First-principles data

Within LDA, Pd2In3(10-10) surface (P-3m1) (12.0 Å slab) is found to have a computed band gap of 0.00 eV.
Within PBE, BaSr3 (Fm-3m) is found to have a V/N of 56.3 Å3/atom.